First-principles data

r2SCAN+rVV10 gives Na3ErSb2Te6 (space group C2/m) a heat of formation of -0.87 eV per atom. DFT-HSE06 predicts that RuCuF6 (space group #2) has a calculated E_g (direct) of 2.55 eV.